Within r²SCAN+rVV10, tribarium silicate (I4/mcm) is found to have a ΔHf of -3.23 eV atom⁻¹.